First-principles data

Compound  Space group  System  Method  Remark  Result
low-density non-crystalline InGaZnO4 (mass density 5.53 g/cm³)  -  O atom (of a hydroxyl; neighbours Zn at 2.05 Å (which has 3 O), In at 2.14 Å (5 O); H at 0.973 Å; 0.97 Å from the defect) at interstitial H (charge -1; as a hydroxyl; nearest metals Zn at 2.6 Å, In at 2.8 Å, Ga at 2.9 Å, Ga at 2.9 Å and In at 3.1 Å)  LAK ΔSCF on r2SCAN geometries  a learned potential made the glass; it may ionize in a larger cell; metals trap two of the electrons, and in HSE06 such forms are almost never as stable as charge +1; without the cell's charged background, about 0.2 eV higher per unit of positive charge  core-electron binding energy shift ΔCEBE of O 1s from the O mean in the defect-free film 0.26 eV
amorphous In-Ga-Zn oxide (In:Ga:Zn = 2:1:1)  -  O atom (neighbours Ga at 1.86 Å (which has 4 O), Zn at 2.04 Å (5 O), In at 2.18 Å (6 O), In at 2.46 Å (6 O)), defect-free, quenched sample 7  HSE06 ΔSCF on r2SCAN geometries  not checked against measurements; a learned potential made the glass  core-electron binding energy shift ΔCEBE of O 1s from the O mean in the defect-free film -0.36 eV
bare wurtzite ZnO(10-10)  -  O atom (in ClMoO2; bonded to Mo, and to Zn of the surface) of the adsorbed product of the step MoO2Cl2 → MoO2Cl* + Cl*, coverage 0.75 per nm²  HSE06 ΔSCF on r2SCAN+rVV10 geometries  not checked against measurements; the product may have lower forms; less sure, as electrons probably drifted into a level that the hole pulls down  O 1s CLS vs. Mo-bonded O in gas-phase MoO2Cl2 -2.20 eV
amorphous ternary oxide containing indium and gallium in a mole ratio of 3 to 1  -  O atom (neighbours In at 2.00 Å (which has 5 O), In at 2.07 Å (5 O), In at 2.10 Å (6 O)), defect-free, quenched sample 2  r2SCAN ΔSCF  not checked against measurements; a learned potential made the glass  core-electron binding energy shift ΔCEBE of O 1s from the O mean in the defect-free film -0.18 eV
tetragonal O3SrTi  #140  vacant O site (VO), charge +2, on the O site with 2 Ti at 1.96 Å and 4 Sr at 2.76 Å, atom: O with 2 Ti at 1.93 to 2.00 Å and 4 Sr at 2.67 to 2.98 Å, 2.6 Å from the defect  HSE06 ΔSCF on r2SCAN geometries  such values missed their lab check  ΔE_B(O 1s) relative to the same site in the perfect lattice 0.13 eV; ΔE_B(O 1s) relative to the perfect-crystal O site average 0.12 eV
SiO2 on Si(110)  -  O atom (bonded to 2 Si at 1.58 to 1.80 Å with an angle of 132°; 0.0 Å from the defect's centre; 5.8 Å into the amorphous SiO2 from the interface) at an O dangling bond (backed by one Si) (charge -1; 5.8 Å into the amorphous SiO2 from the interface) in a stack  HSE06 ΔSCF  atoms' shifts narrowly missed their lab check; one small model of the interface; atoms move off their sites  O 1s core-level shift relative to the same atom in the defect-free structure -2.84 eV
tetragonal GeO2  -  vacant O site complexed with Si on the Ge site (VO–SiGe), charge 0, atom: O with 1 Si at 1.67 Å and 2 Ge at 1.90 Å, 1.7 Å from the defect  HSE06 ΔSCF on r2SCAN geometries  such values missed their lab check  O 1s BE shift vs. pristine crystal 0.73 eV
sapphire (Al2O3)  -  vacant O site (VO), charge -2, atom: O with 3 Al at 1.74 to 1.83 Å, 2.9 Å from the defect  r2SCAN ΔSCF  such values missed their lab check  O 1s BE shift vs. pristine crystal -2.20 eV; initial-state component of the oxygen 1s XPS chemical shift, referenced to the defect-free host -1.98 eV; screening contribution to the O 1s binding-energy shift with respect to the pristine crystal -0.22 eV
monoclinic HfO2  -  H interstitial complexed with Ti on the Hf site (H_i–Ti_Hf), charge +1, atom: O with 1 H at 0.98 Å, 1 Ti at 2.13 Å and 2 Hf at 2.21 to 2.27 Å, 1.0 Å from the defect  HSE06 ΔSCF on r2SCAN geometries  such values missed their lab check  ΔE_B(O 1s) relative to the same site in the perfect lattice 2.31 eV; ΔE_B(O 1s) relative to the perfect-crystal O site average 2.05 eV
bare CoSi2(111), ending in a Si-Co-Si trilayer  -  O atom (in OH; bonded to H, and to Si and Co of the surface; donating an H bond to O) of reacted H2O2 (split into OH (on Si) and OH (on Co and Si)), coverage 0.91 per nm²  PBEsol ΔSCF on r2SCAN+rVV10 geometries  not checked against measurements; other products may be lower  vacuum-referenced O 1s binding-energy shift ΔE_b (adsorbate-free work function φ added) from O attached to H and O in gaseous H2O2 -3.96 eV
a-InGaZnO (In:Ga:Zn = 1:3:6)  -  O atom (neighbours Ga at 1.83 Å (which has 4 O), Zn at 1.99 Å (4 O), Zn at 2.08 Å (5 O), Ga at 2.21 Å (5 O)), defect-free, quenched sample 2  HSE06 ΔSCF on r2SCAN geometries  not checked against measurements; a learned potential made the glass  core-electron binding energy shift ΔCEBE of O 1s from the O mean in the defect-free film 0.10 eV
dried amorphous SiO2, with strained, exposed Si and 1.4 free OH per nm²  -  O atom (in C2F3O2; bonded to C, and to Si of the surface) of reacted CF3COOH (split into C2F3O2 (on Si) and H (on O)), coverage 0.69 per nm²  PBEsol ΔSCF on r2SCAN+rVV10 geometries  not checked against measurements; one small patch, and a learned potential made the glass; the surface is metastable, as it has a lower form; other products may be lower  O 1s CLS vs. C-bonded O in gas-phase CF3COOH 0.28 eV
clean Cu(111)  -  O atom (in Cl2OP; bonded to P, and to Cu of the surface) of reacted POCl3 (split into Cl2OP (on Cu) and Cl (on Cu)), coverage 1.14 per nm²  PBEsol ΔSCF on r2SCAN+rVV10 geometries  not checked against measurements; other products may be lower  O 1s core-level shift (CLS) from O bound to P in gas-phase POCl3 after conversion to the vacuum scale by adding the adsorbate-free surface's work function -2.61 eV
cubic O3Y2  -  H interstitial complexed with a vacant Y site (H_i–Va_Y), charge -2, on the Y site with 6 O at 2.25 to 2.33 Å, atom: O with 3 Y at 2.13 to 2.22 Å, 2.6 Å from the defect  PBEsol ΔSCF on r2SCAN geometries  such values missed their lab check  O 1s BE shift vs. pristine crystal -1.23 eV
bare (100)-oriented silicon surface with asymmetric dimers in a primitive (2×2) pattern  -  O atom (bonded to C, and to Si of the surface) of intact adsorbed CO2, coverage 0.85 per nm²  HSE06 ΔSCF on r2SCAN+rVV10 geometries  not checked against measurements  O 1s CLS vs. C-bonded O in gas-phase CO2 -5.00 eV
monoclinic ZrO2(001) film on an amorphous SiO2 substrate  -  O atom (bonded to 2 Si at 1.59 to 1.60 Å with an angle of 153°; 2.0 Å into the amorphous SiO2 from the interface) in a stack  r2SCAN ΔSCF on HSE06 geometries  atoms' shifts narrowly missed their lab check; one small model of the interface; includes this model's interface dipole  O 1s core-electron binding energy (CEBE) minus its mean inside the monoclinic ZrO2 1.72 eV
SiO2/relaxed Si0.75Ge0.25(001)  -  O atom (bonded to 2 Si at 1.62 Å with an angle of 142°; 5.5 Å into the amorphous SiO2 from the interface) in a stack  PBEsol ΔSCF on HSE06 geometries  atoms' shifts narrowly missed their lab check; one small model of the interface; the alloy is an ordered stand-in  O 1s chemical shift from the average binding energy in the bulk-like region of the amorphous SiO2 0.08 eV; initial-state contribution to the O 1s core-level shift relative to the mean line inside the amorphous SiO2 0.16 eV; screening contribution to the O 1s binding energy shift relative to the average in the amorphous SiO2 interior -0.08 eV
amorphous ternary oxide containing gallium and zinc in a mole ratio of 1 to 2  -  O atom (neighbours Ga at 1.84 Å (which has 4 O), Ga at 1.92 Å (4 O), Zn at 1.97 Å (4 O), Zn at 2.42 Å (5 O)), defect-free, quenched sample 1  r2SCAN ΔSCF  not checked against measurements; a learned potential made the glass  core-electron binding energy shift ΔCEBE of O 1s from the O mean in the defect-free film 0.33 eV
bixbyite In2O3  #206  vanadium on the In site, charge +2, on the In site with 6 O at 2.13 to 2.23 Å, atom: O with 1 V at 1.80 Å and 3 In at 2.36 to 2.38 Å, 1.8 Å from the defect  PBEsol ΔSCF on r2SCAN geometries  such values missed their lab check  O 1s BE shift vs. pristine crystal 1.00 eV
Mo(110) surface with a 1/2 ML (2×1) oxygen overlayer in threefold sites  -  O atom (bonded to C, and to 2 Mo of the surface) of intact adsorbed acetic acid, coverage 0.89 per nm²  r2SCAN ΔSCF on r2SCAN+rVV10 geometries  not checked against measurements  O 1s core-level shift (CLS) from O bound to C in gas-phase AcOH after conversion to the vacuum scale by adding the adsorbate-free surface's work function -0.16 eV; initial-state term of ΔE_B(O 1s) relative to O attached to C in AcOH gas, after adding the work function Φ of the adsorbate-free surface 3.06 eV; screening term in ΔE_B(O 1s) relative to C-bound O in AcOH(g), with the adsorbate-free work function φ added to the Fermi-referenced E_B -3.22 eV
β-N4Si3  #176  O interstitial complexed with Ge on the Si site (O_i–Ge_Si), charge 0, atom: O with 1 N at 1.51 Å and 1 Si at 1.82 Å, part of the defect  PBEsol ΔSCF on r2SCAN geometries  such values missed their lab check  O 1s core-level shift with respect to O_N in the +1 charge state -2.49 eV
a-InGaZnO (In:Ga:Zn = 1:3:2)  -  O atom (neighbours Ga at 1.81 Å (which has 4 O), Ga at 1.82 Å (4 O), Zn at 2.30 Å (5 O); 2.85 Å from the defect) at interstitial H (charge -1; as H on metal; nearest metals Zn at 1.7 Å, Zn at 2.1 Å, Ga at 2.5 Å, In at 3.2 Å and Zn at 3.4 Å)  LAK ΔSCF on r2SCAN geometries  not checked against measurements; a learned potential made the glass; usually not the lowest form at this charge; without the cell's charged background, about 0.2 eV higher per unit of positive charge  core-electron binding energy shift ΔCEBE of O 1s from the O mean in the defect-free film -0.13 eV
amorphous Al2O3 film on amorphous InGaZnO4  -  O atom (bonded to 1 H at 0.99 Å, 1 Zn at 2.04 Å and 2 In at 2.22 to 2.30 Å; bonded to the added H; 2.9 Å into the amorphous InGaZnO4 from the interface) at an O vacancy with added NH (charge +2; 1.4 Å into the amorphous InGaZnO4 from the interface) in a stack  r2SCAN ΔSCF on HSE06 geometries  atoms' shifts narrowly missed their lab check; one small model of the interface; includes a wider rearrangement of the stack; the passivant doesn't stay bonded at the defect  O 1s core-level shift relative to the same atom in the defect-free structure 1.71 eV
bare hexagonal La2O3(0001)  -  surface O atom (bonded to 3 La, and to Mo of the adsorbate; 0.1 Å below the adsorbate-free surface's top heavy atom) beside the adsorbed product of the step MoO2Cl2 → MoO2Cl* + Cl*, coverage 0.83 per nm²  PBEsol ΔSCF on r2SCAN+rVV10 geometries  its lab check passed, but had no case like this; the substrate's O line converged slowly; the product may have lower forms; a little less sure, as it converged slowly  E_B(O 1s) − E_B(substrate O 1s) 0.33 eV